DFT results

Ru-decorated Σ3(111)/[1-10] coherent twin GB in fcc-Cu, occupying Cu lattice sites, 3.01 solutes per nm² by r2SCAN (remark: the solute's site lies off the boundary plane) -> nearest-neighbour Ru–Cu spacing (minimum) 2.53 Å, Bader-analysis charge state of the ruthenium solute (negative = electrons gained) -0.25 e, change in grain boundary normal expansion with respect to the clean boundary 0.07 Å